DFT results

crystal & space group & case & theory & remark & result \\
\hline
tetragonal LaOCl & P4/nmm, #129 & As_O, substituted fraction x = 1/8 & PBE & - & unit-cell edge length a 4.317 Å; unit cell dimension c 6.855 Å; mean distance between the dopant and its 4 nearest neighbours 2.740 Å; change in average atomic volume 7.250 % \\
rhombohedral AlGaO3 & R3c, #161 & V_Al^0, 40-atom host supercell, chemical potentials taken from the elemental phases & PET-OMat-S (machine-learned potential) & - & formation energy E_f 11.71 eV \\
orthorhombic SiP & Cmc21 & sheet, 2 layers & MS2 & - & electron affinity (EA) 3.87 eV \\
monoclinic SnGe2SiO8 & Pm, #6 & - & MACE-MPA-0 (machine-learned potential) & doubtful: the cell and its end members may not have kept one structure & alloy formation enthalpy from the P2/m parent compounds Ge3SiO8 and Sn3SiO8 27.40 meV per atom \\
HfO2 & - & thin film exposing the (100) face, thickness ≈ 9 Å, Sn substituted for the outermost Hf & LDA & - & ionization potential (IP) 5.73 eV \\
monoclinic TiHfS2Se2 & Pm, #6 & freestanding sheet, 2-layer & PBE+D3(BJ) & - & cleavage energy 0.47 J m⁻² \\
Mo & - & (110) film, about 9 Å thick, with W for the outermost Mo & revPBE & - & density of states within about 0.2 eV of the Fermi energy 0.770 states/eV per atom \\
monoclinic Ti2SiO6 & C2, #5 & - & PBEsol & - & volume per atom 17.6 Å^3/atom \\
In3Ni2 & - & thin film exposing the (0001) face, thickness ≈ 10 Å, Au substituted for the outermost In & vdW-DF & - & WF 4.43 eV \\
(0001)-oriented hexagonal SnMn3 surface & P63/mmc, #194 & film 6.4 angstroms in thickness & PBEsol & - & WF 4.54 eV \\
rock-salt AgCl & - & Zn_Ag, substituted fraction x = 1/16 & MACE-MPA-0 (machine-learned potential) & - & substitutional energy -0.85 eV \\
orthorhombic Mo2WTa3 & Amm2, #38 & Ag_Mo (14-fold site), 25% Ag substitution & r2SCAN & - & density of states within about 0.4 eV of the Fermi energy 0.759 states/eV per atom \\
trigonal TiS2 & P-3m1, #164 & S_i^0, 27-atom supercell, S-rich conditions & LDA & doubtful: it includes the strain energy of another functional's geometry & formation energy E_f 1.90 eV \\
C14 HfAl2 & P63/mmc & (10-10) surface, 4.5 Å film & LDA & doubtful: it includes the strain energy of another functional's geometry & surface energy 1.89 J m⁻² \\
rhombohedral Sr3As2O8 & R-3m, #166 & V_O^0 (2-fold site), supercell of 52 atoms & r2SCAN & - & average displacement of first-nearest-neighbor atoms away from the defect site -0.262 Å; largest displacement of a host atom 0.262 Å \\
hexagonal Ru6La2Si3Ge & P-6m2, #187 & - & PBEsol & - & density of states within about 0.4 eV of the Fermi energy 0.860 states/eV per atom \\